Computed values

r2SCAN gives B on Si's site next to C on O's site in alpha-quartz SiO2 [P3221] (charge +1, atom: O with 1 C at 1.28 Å and 1 Si at 1.76 Å, 1.3 Å from the defect) a net Bader charge on O in the ground state of -1.30 e and a defect-induced change in the Bader charge on oxygen of 0.32 e.

r2SCAN gives C on O's site next to interstitial H in alpha-Al2O3 [R-3c] (charge -1) an O Bader charge (one atom, 2.6 Å from the defect center) of -1.68 e, an O Bader charge averaged over 2 atoms located 2.7 Å from the center of the defect of -1.68 e, an Al Bader charge averaged over 2 atoms located 2.9 Å from the center of the defect of 2.51 e, an O Bader charge (one atom, 2.9 Å from the defect center) of -1.68 e and an O Bader charge (one atom, 3.0 Å from the defect center) of -1.68 e.

r2SCAN on r2SCAN+rVV10 geometries predicts that a surface O atom (bonded to 2 H and Hf; donating an H bond to Cl, donating an H bond to O; 1.2 Å below the adsorbate-free surface's top heavy atom) beside intact adsorbed AlCl3 on amorphous HfO2 with 6.7 OH groups/nm² (at a coverage of 0.84/nm²) (remark: one small patch, and a learned potential made the glass; a bond of the surface opens) has an O Bader charge (ground state) of -1.38 e and a Bader charge on core-ionised O, counting the hole's positive charge of -1.05 e.